Simulation summary

AcIr3Ga2 intermetallic (#191) | linear response in r2SCAN | λ: 0.79
BaZn2O3 (barium zinc oxide) (#71), temperature: 300 | HSE06 | lattice part of the thermal conductivity parallel to c at 300 K (Boltzmann transport theory, HSE06 hybrid DFT): 3.73 W/(m K)
SrY4Mg5 (P4/mmm) | r²SCAN | volume per atom: 29 Å^3/atom
Ba2ZnGe2O7 (P-421m), (201) surface | r²SCAN | E_surf: 0.8 J/m2
Ba1 F1 Mn1 P1 (#129) | HSE06 | net spin moment: 0.0 Bohr magnetons per atom
TlCu4S3 (thallium copper sulfide) (#123) | r²SCAN | ρ: 6.59 g/cm³ | E_hull (compound itself excluded from the hull): 6 meV/atom | crystal binding energy relative to isolated atoms: 3.61 eV atom⁻¹ | density of states at the Fermi energy: 0.45 per eV per atom
Ag2NiMnO4 (silver nickel manganese oxide) (#10), (100) surface | r2SCAN+U (remark: may be polar) | E_surf: 1.0 J/m2
Ag1 B1 Te2(102) slab (#122) | r²SCAN | E_surf: 0.3 J/m2
Cs2OsO5 (Fmm2) | Meep, on r2SCAN with the gap of HSE06 | contrast of the reticle's dense line/space pattern: 99.7 % | mask ΔBF between two pitches: 17.3 nm
TlHfTe2 (thallium hafnium telluride) (#166), (10-17) surface | r²SCAN (remark: perhaps lowered by a distortion) | E_surf: 0.2 J/m2
As3 Pd4 Se5 (#146) | r2SCAN+rVV10 | bulk modulus B: 106 GPa
Mg2In3CrS8 (magnesium indium chromium sulfide) (#166) | r²SCAN | net spin moment: 0.0 Bohr magnetons per atom
Ca3CdO4 (calcium cadmium oxide) (#44) | r²SCAN | net spin moment: 0.0 Bohr magnetons per atom
Mg3ZnGa3 intermetallic (#12), (20-1) surface | r²SCAN | E_surf: 0.8 J/m2
Hg3BeTe4 (mercury beryllium telluride) (#215) | r2SCAN+rVV10 | formation energy per atom: -0.2 eV atom⁻¹
Sc2BiSe (scandium bismuth selenide) (#194) | r²SCAN | ρ: 6.65 g/cm³ | crystal binding energy relative to isolated atoms: 4.53 eV atom⁻¹ | density of states at the Fermi energy: 0.643 per eV per atom
Sc2CI2 (R-3m), carriers: electrons, level: amset-hse06, length: 12, thickness: 3, oxide: 0.7, gates: 2, supply: 0.6, off: -8, mobility: 40 | a transistor's simulation (drift-diffusion, with an input set by hand) (remark: with a chosen input; with a gap too narrow to bar tunnelling) | NMOS drive current: 376 μA/μm | n-FET subthreshold swing: 77 mV per decade | DIBL (n-type device): 102 mV/V
AgCd2GaTe4 (silver cadmium gallium telluride) (#121), temperature: 900, bands: hse06, carriers: holes, doping: 19 | AMSET without the carriers' screening of phonons (r2SCAN's bands fitted to HSE06's, with spin-orbit coupling) | AMSET-calculated hole mobility μ_h at 900 K: 21 cm²/(V s) | AMSET hole mobility along the second-best axis at 900 K: 20 cm²/(V s) | fraction of hole scattering due to polar phonons in the pure crystal at 900 K: 90 % | polar optical phonon scattering rate of holes in the pure crystal at 900 K: 130.6 per ps | AMSET carrier mobility at a p-type doping level of 10¹⁹ cm⁻³ and T = 900 K: 19 cm²/(V s) | p-type conductivity at p = 10¹⁹ cm⁻³ and 900 K (AMSET): 30 S/cm
GdAlO3 perovskite (#62) | Boltzmann equation in the hybrid HSE06 | wave-like tunneling fraction of κ_L at 300 K from the Boltzmann transport equation with HSE06: 6.58 % | phonon ⟨Γ/ω⟩ at 300 K (HSE06, BTE): 1.78 %
Bi4 Se2 Te1 (#166) | r2SCAN+D4 | ρ: 8.26 g/cm³ | E_hull (compound itself excluded from the hull): 26 meV/atom | density of states at the Fermi energy: 0.02 per eV per atom
FeAs2S4 (Pnma) | r²SCAN | net spin moment: 0.0 Bohr magnetons per atom
SbPO4 (P21/m) | HSE06 | calculated E_g: 5.5 eV
B1 Cu1 S1 Te1 (#9) | r²SCAN | ρ: 5.53 g/cm³ | E_hull (compound itself excluded from the hull): 181 meV/atom | crystal binding energy relative to isolated atoms: 3.93 eV atom⁻¹
Sc3S4 (Cmmm) | r²SCAN | λ⟨ω²⟩ (r2SCAN, with any SOC correction): 191 meV² | logarithmically averaged phonon energy ħω_log: 26.3 meV